{"compound": "reaction of adsorbed cyclo[C(C)CCHCHCHCH] with adsorbed O to adsorbed cyclo[C(C)CCCHCHCH] and OH on Ru(10-15)", "method": "RPBE//rev-vdW-DF2", "ΔE‡ from the separately adsorbed reactants [eV]": 1.92}